DFT-r2SCAN gives the (010) facet of zirconium disilicide [Cmcm] (C49 structure, axes c < a < b, 22.3 Å slab, with a stepped cut in a cell of 3.67 × 7.37 Å, on one of the slab's two faces, for the Si atom 0.08 Å below the outermost atom) a Bader effective charge Q of -0.11 e and a nearest-neighbor Si-Si distance of 2.326 Å.

DFT-PBEsol predicts that a single Ga adatom on bare InP(110) (remark: the same calculation in r2SCAN+rVV10 missed its lab check on barriers) has a lowest hopping diffusion barrier of 0.332 eV and a second-lowest directional hopping barrier for surface diffusion of 0.564 eV.

HISS predicts that Ga_i near the amorphous SiO2/amorphous InGaZnO4 interface, model 2 (0.9 Å into the amorphous InGaZnO4 from interface 2, bonded to 5 O at charge +3, bonded to 3 O + 1 Si at charge +1) (remark: one site in one model; one charge is only metastable; not converged with the cell's size; an unsure charge correction; its depth differs with its charge; the same calculation in HSE06 missed its lab check) has a defect level (+3/+2) above E_V of a-InGaZnO4 of 5.33 eV.

DFT-r2SCAN predicts that W on Si's site at the Si core of the Frank partial of vacancy type in SiC [P63mc] (4H polytype, Burgers vector 1/4[0001], line along ⟨11-20⟩, fault plane (0001), lowest core structure found, one defect per 12.3 Å of line) (remark: not checked against measurements) has a Fermi level above the bulk VBM at which the defect at the core changes between charge states +1 and 0 of 0.94 eV, a Fermi level above the bulk VBM at which the defect at the core changes between charge states 0 and -1 of 1.62 eV, an ε(+2/+1) − E_VBM in the bulk of 0.77 eV and an ε(+1/0) − E_VBM in the bulk of 1.34 eV.

HSE06 on r2SCAN geometries predicts that an In atom (bonded to 5 O at 2.01 to 2.19 Å) in amorphous In-Ga-Zn oxide (In:Ga:Zn = 1:2:1) (defect-free, quenched sample 5) (remark: such values missed their lab check, which had only other elements; a learned potential made the glass) has an indium-115 quadrupolar coupling C_Q of 253 MHz.

r2SCAN+rVV10 gives a surface Si atom (bonded to 4 Si, and to O of the adsorbate; level with the adsorbate-free surface's top heavy atom) beside intact adsorbed EtOH on adsorbate-free Si(111) (2×2) surface with adatoms and rest atoms (coverage 0.65 per nm²) (remark: the real surface's full reconstruction is left out) a shortest Si–Si bond length of 2.42 Å, a d_max(Si–Si) of 2.47 Å and a bond length between surface Si and adsorbate O of 2.00 Å.

r2SCAN+rVV10 gives the reaction O-AlEt2* + H → O-AlEt* + C2H6 (ligand's removal by a hydrogen atom; following O-H* + AlEt3 → O-AlEt2* + C2H6; the grafted Al is bonded to one O and one OH of the surface) on α-cristobalite SiO2(101) with 4.9 single silanols per nm² (1.63 nm² cell) a vacuum-aligned highest occupied eigenvalue of the slab in the final state without any gas-phase product of -4.15 eV, a vacuum-referenced LUMO level of the slab after the step and desorption of any gaseous product of -2.12 eV and a Δμ_z per cell (z outward, surface after the step minus surface before, any gaseous product removed) of -0.01 e Å.

RPBE//rev-vdW-DF2 predicts that the elementary step Si2Cl6* → SiCl2SiCl3* + Cl* on NiSi2(111) (Si termination) with CH2CHCH2 pre-adsorbed at 5.2 per nm² (1.15 nm² cell) (remark: the surface itself rearranges; the layer has a lower arrangement that the search missed; the search may have missed a lower arrangement of the layer; the barrier may be too low, as DFT didn't follow the whole path; the reactant is unbound in this method, so this means little) has an E_a from the adsorbed reactant of 3.25 eV.